tetragonal iron nickel nitride Fe3NiN (P4/mmm, #123) by GGA-PBE => largest atomic moment 3.02 μB, magnetisation 1.75 T, size of the spin polarisation at Fermi level 35 %, lead of parallel spins over the best other order 73 meV per magnetic atom [lab value: Fe3NiN (fcc): saturation moment per atom 1.43 μB]